CrFe3Sb4 (space group P-3m1), (10-10) surface plane, 3.4 Å thick layer by HSEsol -> total magnetic moment per atom 1.57 μB per atom
InVO4, (001) film, about 7 Å thick, with S for the outermost O by r2SCAN -> total magnetic moment per atom 0.11 μB per atom
Mn2FeGe (space group F-43m) by PBEsol (remark: doubtful) -> total magnetic moment per atom 0.51 μB per atom
MoCoNi2 (space group I4/mmm), (100) surface plane, 5.2 Å thick layer by r2SCAN -> total magnetic moment per atom 0.45 μB per atom